Calculated properties

amorphous mixed oxide of indium, gallium and zinc in the atomic proportions 3:2:1, O atom (bonded to 3 In and 1 Ga at 1.83 to 2.57 Å), quenched structure 8, no defects | r2SCAN with semicore states (remark: such values missed their lab check; a learned potential made the glass; the sign means little, as η is near 1) | ¹⁷O quadrupole coupling constant (C_Q): -1.98 MHz
amorphous In2O3 with one O atom replaced by Cl, in place of an O atom that was bonded to four In atoms at 2.05, 2.11, 2.20 and 2.23 Å | r2SCAN (remark: a learned potential made the glass; not checked against measurements; one site in one model) | Fermi level, counted upwards from the conduction band minimum, at which the ion takes two electrons and parts into a neutral O vacancy and a distant ion (charge +1): 0.73 eV
the reaction Al(CH3)2* → Al(CH3)* + CH3* on Al-terminated D023-ZrAl3(110) | optB88-vdW//rev-vdW-DF2 (remark: the same calculation in rev-vdW-DF2 missed its lab check) | activation energy from the adsorbed reactant: 0.00 eV
a shorted capacitor of polar (Pca21) Hf0.5Zr0.5O2 (001) between Ta-ended TaN(111) electrodes, 8 cation planes thick, ordered alloy, rock-salt TaN strained to fit the film, abrupt single-domain model, polarization counted from cubic fluorite, with 1/2 O removed and 1/2 F added for each outermost cation at its top interface | LDA on r2SCAN+rVV10 geometries (remark: not checked against measurements; an electrode reconstructed) | ΦBn(P↑) − ΦBn(P↓), averaged over both interfaces: -0.25 eV | areal energy difference ΔE/A (polarised up minus polarised down): -0.20 J m⁻²
Si dangling bond with mixed Ge/O/Si backbonding near the interface of a HfO2/SiO2 stack on Si0.5Ge0.5(001) pseudomorphic to Si, 0.4 Å into the Si0.5Ge0.5 from interface 4, the lower (001) face of Si0.5Ge0.5 against SiO2, total charge 0, reaction: Si-H + H2O → Si-OH + H2 | HSE06 (remark: one path at one site in one model; the products have a lower arrangement; not checked against measurements) | backward barrier: 1.41 eV
single Ga atom on free-standing monolayer 1H-MoS2 doped with O at both S sites of one column, at the site where it adsorbs | r2SCAN+rVV10 (remark: the spin state depends on the k-mesh) | Hirshfeld spin population of Ga, N↑ − N↓: 0.00 Bohr magnetons | spin moment of the whole cell (N↑ − N↓): 1 Bohr magnetons
MgZn3Se4 [P-43m], F on Se's site, an ordered alloy | HSE06 | nearest-neighbour distance dNN of F (neighbour: Mg), charge +1: 1.88 Å | fluorine displacement from the lattice site in the +1 charge state: 0.72 Å | nearest-neighbour distance dNN of F (neighbour: Mg), charge -1: 1.86 Å | fluorine displacement from the lattice site in the -1 charge state: 1.26 Å
the reaction Ni(CH2CHCH2)2(g) → Ni(s) + 2 C2H2(g) + 2 CH3(g) | r2SCAN+rVV10//rev-vdW-DF2 (remark: this method missed its lab check, putting depositions too far uphill) | ΔE_rxn (electronic): 6.44 eV | ΔG_rxn (200 °C, each gas at 1 bar): 3.73 eV | ΔG_rxn (300 °C, each gas at 1 bar): 3.25 eV | ΔG_rxn (400 °C, each gas at 1 bar): 2.76 eV
amorphous In-Ga oxide (In:Ga = 1:1), O atom (bonded to 2 In and 2 Ga at 1.87 to 2.47 Å), defect-free, quenched sample 8 | LAK on r2SCAN geometries (remark: such values missed their lab check; a learned potential made the glass) | ¹⁷O quadrupole coupling constant (C_Q): -3.38 MHz
bare Ir(100) following fluorine adsorption, 3.4 × 10¹⁴ cm⁻² F added, 1.18 nm² supercell | rev-vdW-DF2//r2SCAN+rVV10 (remark: r2SCAN+rVV10 missed its lab check on level shifts) | work function: 6.09 eV | ΔWF vs. unmodified surface: 0.29 eV
Ge-I, In–vacancy pair (In(Ge)–V(Ge)), at the measured lattice, charge -2, spin 1/2, about C2h symmetry, nucleus: Ge with 4 Ge at 2.44 to 2.45 Å, 4.13 Å from the atom with the most spin, mean of 4 alike, the higher in isotropic coupling's size of 2 such | DD-PBE0 on HSE06 geometries (remark: probably depends on the cell's size; sensitive to the k-mesh) | net spin within the atom's Voronoi cell: 0.014 electrons
HfO2 in the tetragonal P42/nmc structure with Se substituted on 1.56% of the anion sites, no applied stress or strain, modeled with a Hf32O63Se cell | r2SCAN+rVV10 (remark: the tetragonal cell is distorted, and is tetragonal only on average) | effective coordination number of Hf: 6.3 | mean bond distance of Hf to its bonded neighbours: 2.125 Å | effective coordination number of O: 3.2 | mean bond distance of O to its bonded neighbours: 2.126 Å | effective coordination number of Se: 3.9 | mean bond distance of Se to its bonded neighbours: 2.568 Å
a single Mn adatom on Au(111) under 1.5% of biaxial tension | r2SCAN+rVV10 | exchange-reaction energy with a surface atom: -0.569 eV
ordered GeSe0.75S0.25 [P-1, no. 2], Ar interstitial, alloy with an ordered atomic arrangement | r2SCAN+rVV10 (remark: this charge state isn't settled) | nearest-neighbour distance dNN of Ar (neighbour: Se), charge +2: 3.02 Å | nearest-neighbour distance dNN of Ar (neighbour: Ge), charge -2: 2.87 Å
N2O* → NO* + N* step on Mo(110) with a PhCH3 precoverage of 1.1 nm⁻², supercell area of 1.75 nm² | rev-vdW-DF2 | stretched N–N distance of the dissociating bond in the transition state: 1.56 Å | abs(ν_imag) at the TS, rigid slab: 141 cm⁻¹ | net charge on the adsorbate at the saddle point (Bader partitioning): -1.51 e | zero-point energy correction to the forward activation energy: -0.02 eV
beta-Si3N4 [P63/m], C on Si's site next to Mg on Si's site, charge -1, spin 1/2, about C1 symmetry, nucleus: C with 3 N at 1.31 to 1.42 Å, part of the defect, 2.65 Å from the atom with the most spin | r2SCAN on HSE06 geometries | net spin within the atom's Voronoi cell: -0.001 electrons
clean Ta(110), reaction Et* → CH2=CH2* + H* (ligand's decomposition on a metal; following C2H6 → Et* + H), 1.23 nm² supercell | r2SCAN+rVV10 | Bader partial charge of the reacting hydrogen atom at the transition state: -0.25 e
Sn4Ni3 [C2/m, no. 12], Ni3Sn4-type, b < c < a, β = 105°, tensile σ along [100], all other σij = 0 | r2SCAN | strain energy at 1% tensile strain: 0.8 meV per atom | strain energy at 2.5% tensile strain: 4.9 meV per atom | strain energy at 5% tensile strain: 18.8 meV per atom | strain energy at 7.5% tensile strain: 40.4 meV per atom | strain energy at 10% tensile strain: 67.9 meV per atom | strain energy at 12.5% tensile strain: 99.0 meV per atom
monoclinic HfO2(001) on amorphous SiO2, Si atom (bonded to 3 O at 1.62 to 1.71 Å and 1 Si at 2.36 Å; 1.4 Å from the defect's centre; 1.5 Å into the amorphous SiO2 from the interface) at an O vacancy (charge 0; 2.0 Å into the amorphous SiO2 from the interface) in a stack | HSE06 ΔSCF (remark: atoms' shifts narrowly missed their lab check; one small model of the interface; the frozen core made Si's shifts 12% too large in test molecules) | XPS binding-energy shift of Si 2p from the same atom's defect-free value: -1.01 eV
HCl-adsorbed anatase TiO2(001) (5.5 HCl/nm², initially bare), reaction HCl(g) → HCl(surface, split or whole), 1.28 nm² supercell | RPBE//r2SCAN+rVV10 (remark: not checked against measurements; a rebuilt layer, which a real surface needn't reach; the starting surface has a lower form) | ΔEr averaged over coverage from 0 to this value: -0.80 eV | ΔEr averaged over the coverage interval starting at 3.1 nm⁻² and ending at this coverage: -0.17 eV
uncoated GaN(10-10) substrate, ordered monolayer of the phosphonic acid C4H11O3P (R-PO(OH)2 → RPO3H* + H*, R = butyl, H* on a surface anion), Γ = 3.04 molecules nm⁻², 1/cell | BEEF-vdW on rev-vdW-DF2 geometries (remark: not checked against measurements; protons moved, so the layer isn't quite the equation's product) | SAM formation energy per molecule vs the unfunctionalized surface and gas-phase precursor (negative if exothermic): -5.05 eV
reaction MoCp2* + H* → Mo(Cp)* + CpH* on Si-terminated hexagonal MoSi2(10-11) | rev-vdW-DF2 (remark: this method missed its lab check; the surface itself rearranges; the path may rise further; only an estimate, as no saddle converged) | activation barrier with respect to the separately adsorbed reactants: 1.48 eV
a-Ga-Zn-O (cation ratio Ga:Zn = 5:1), Zn atom (bonded to 3 O at 1.88 to 1.92 Å), quenched structure 4, no defects | r2SCAN with semicore states (remark: such values missed their lab check; a learned potential made the glass) | ⁶⁷Zn C_Q: 50.7 MHz
wurtzite Ga0.67Sc0.33N(0001) capacitor with short-circuited Cu(111) electrodes, film: 8 cation layers, single domain, alloy ordering: zigzag minority-cation chains, electrodes: FCC Cu strained to film, interfaces: abrupt | PBEsol on r2SCAN+rVV10 geometries (remark: not checked against measurements) | out-of-plane electric field Ez inside the film (negative if antiparallel to P): 0.0 MV/cm